Calculated properties

1. bare W(110), reaction [C6H5O]* + MoCl5 → Cl* + [C6H5O]MoCl4* at a full inhibitor layer of phenol (bound by phenol → C6H5O* + ½ H2; 2.7 per nm²), 1.48 nm² cell, gas at 10 Pa: transition-state theory on r2SCAN+rVV10 (remark: not checked against measurements; with estimated vibrations) log10 of the net rate per site in s⁻¹ at 250 °C, for this reaction in the absence of competing ones 4.1, log10 of the net rate per site in s⁻¹ at 400 °C, for this reaction in the absence of competing ones 4.1, log10 of the net rate per site in s⁻¹ at 550 °C, for this reaction in the absence of competing ones 4.0